Cd3BeSe4 (P-43m), As on Se's site by the study of a defect (r²SCAN+rVV10, against HSE06's band edges, with one trapped carrier's self-interaction removed) -> defect formation enthalpy at mid-gap EF under the growth conditions most favourable to the defect 0.87 eV
(100)-oriented sulvanite copper tantalum sulfide surface by HSE06, as a correction to r²SCAN -> HSE06 ionization potential of the most stable surface 5.28 eV, electron affinity (EA) from the HSE06 hybrid functional 2.30 eV
CoAuSn2 (P-3m1) by r²SCAN+rVV10 -> incompressibility 109 GPa
(010)-oriented ZrIr surface (Cmcm) by DFT (r2SCAN) -> work function Φ 3.8 eV
Magnéli phase tetravanadium heptoxide by r²SCAN+U -> volume increase of the Li-filled structure relative to the unfilled host 1.7 %, average lithium insertion voltage 1.94 V, ΔE vs. competing phases (Li-filled host) 34 meV per atom, incorporated Li content x (atoms/f.u.) 0.5, average binding energy per Li atom in the voids 1.94 eV
LuBi23Ge2O40 (P1) by r²SCANh -> magnetization M 0.0 Bohr magnetons per atom
(111)-oriented rocksalt ytterbium monoxide surface by r²SCAN+rVV10 -> surface energy σ 2.2 J/m^2
(0001)-oriented Ca4N2HBr surface (R-3m) by DFT (r2SCAN) -> surface energy σ 0.5 J/m^2